- monoclinic AgTlCsCl3 (P2_1/m, no. 11): r2SCAN+rVV10 electrons per atom (filled shells, Cs 5p) 6.0, band centre from the valence band top (filled shells, Cs 5p) -6.85 eV, electrons per atom (filled shells, Tl 6s) 1.9, band centre from the valence band top (filled shells, Tl 6s) -3.02 eV, electrons per atom (filled shells, Tl 6p) 0.8, electrons per atom (filled shells, Ag 4d) 9.9
- cubic Sn2Co21B6 (Fm-3m, no. 225): r2SCAN meta-GGA site moments (Sn) -0.04 μB, site moments (B) -0.09 μB
- rhombohedral Ir4MgSc3 (R-3m, no. 166): r2SCAN meta-GGA permittivity at 633 nm (ε1) -8.2, permittivity at 633 nm (ε2) 14
- cubic Rh6Zr2B (Fm-3m, no. 225): r2SCAN meta-GGA formation energy -0.88 eV per atom
- tetragonal PtRu4V5 (P4/mmm, no. 123): r2SCAN meta-GGA states at the Fermi level per eV per atom of its element (V 3d) 1.15, states at the Fermi level per eV per atom of its element (Ru 4d) 0.48, states at the Fermi level per eV per atom of its element (Pt 5d) 0.32
- rhombohedral AuRb5Sb2 (R-3m, no. 166): r2SCAN+rVV10 electron mass (in the ab plane) 0.24 m_e, electron mass (along c) 0.21 m_e
- SrBiCuS3 (Pnma): r2SCAN meta-GGA distance to the next valence band 0.00 eV
- cubic Sn12Pd4Sr (Im-3, no. 204): r2SCAN meta-GGA states at the Fermi level 0.43 per eV per atom
- rhombohedral La2SrP (R-3m, no. 166): r2SCAN+rVV10 colour CIELAB (L*) 62, colour CIELAB (a*) 10, colour CIELAB (b*) 15, colour CIELAB (C*) 18
- triclinic Sn2Si2O7 (P-1, no. 2): r2SCAN meta-GGA electrons per atom (filled shells, O 2p) 5.1, band centre from the valence band top (filled shells, O 2p) -4.16 eV
- tetragonal Au4Ag4Pd (I4/mmm, no. 139): r2SCAN meta-GGA interband ε2 (0.5 eV) 110, interband ε2 (0.75 eV) 54, interband ε2 (1 eV) 23, interband ε2 (1.25 eV) 11, interband ε2 (1.5 eV) 7.5, interband ε2 (2 eV) 7.4
- Mg3VO4 (Pm-3m): r2SCAN meta-GGA Neel temperature 362 K, mean field temperature 499 K, Curie Weiss temperature -492 K, magnon bandwidth 89 meV, fastest magnon speed 33 km/s
- rhombohedral Ru4FeV3 (R-3m, no. 166): r2SCAN meta-GGA plasma frequency 3.27 eV, rms Fermi velocity 2.65 ×10⁵ m/s, resistivity times mean free path 13.9 ×10⁻¹⁶ Ω m², lowest plasma frequency 3.11 eV, highest plasma frequency 3.34 eV, resistivity times mean free path along best axis 13.2 ×10⁻¹⁶ Ω m²
- Ti4Ni5Cu (P4/mmm): r2SCAN meta-GGA interband ε2 (0.5 eV) 115, interband ε2 (0.75 eV) 49, interband ε2 (1 eV) 26, interband ε2 (1.25 eV) 19, interband ε2 (1.5 eV) 18, interband ε2 (2 eV) 15
- monoclinic CeRb2Br4F2 (C2/m, no. 12): r2SCAN + SOC valence spin splitting 0.00 meV, valence spin splitting coefficient α 0.00 eV Å, conduction spin splitting 0.00 meV, conduction spin splitting coefficient α 0.00 eV Å
- orthorhombic In4RuCa (Cmcm, no. 63): r2SCAN meta-GGA mean Bader charge (Ca) 1.38 e, mean Bader charge (Ru) -1.04 e, mean Bader charge (In) -0.09 e
- hexagonal Ni4CeB (P6/mmm, no. 191): r2SCAN meta-GGA electrons per atom (filled shells, B 2p) 2.6, band centre from the Fermi level (filled shells, B 2p) -4.38 eV
- TlZrTaO6 (P42nm): r2SCAN shifted to the HSE06 gap refractive index at 589 nm (across c) 2.23, refractive index at 589 nm (along c) 2.30
- tetragonal Pd2LaB2C (I4/mmm, no. 139): r2SCAN meta-GGA mean interband ε2 from 800 to 2500 nm 12
- rhombohedral SnPbCl6 (R-3, no. 148): r2SCAN+rVV10 energy above hull 11 meV/atom, cohesive energy 3.08 eV/atom, density 4.11 g/cm³, formation energy with spin-orbit coupling -1.234 eV/atom
- Mg3NiPt2 (Cmmm): r2SCAN meta-GGA states at the Fermi level 0.23 per eV per atom
- tetragonal Al6VTi (P4/mmm, no. 123): r2SCAN meta-GGA reflectance (450 nm) 47 %, reflectance (550 nm) 54 %, reflectance (633 nm) 52 %, reflectance (650 nm) 52 %
- monoclinic NaSnCO7P (P2_1/m, no. 11): r2SCAN meta-GGA formation energy -1.97 eV per atom
- tetragonal Al4Ga2PdLa (P4/mmm, no. 123): r2SCAN meta-GGA volume 18.9 Å³ per atom